DFT results

| crystal | theory | log10 of the forward rate constant in s⁻¹ at 200 °C | log10 of the forward rate constant in s⁻¹ at 300 °C | log10 of the forward rate constant in s⁻¹ at 400 °C | common logarithm of the rate constant of the back reaction in s⁻¹ per site, at 300 °C and unit coverages |
|---|---|---|---|---|---|
| the reaction CH3C(O)2CHC(O)O* → CH3C(O)2CHCO* + O* on Rh(100) | harmonic transition-state theory on RPBE//rev-vdW-DF2 | 3.1 | 4.9 | 6.2 | 3.5 |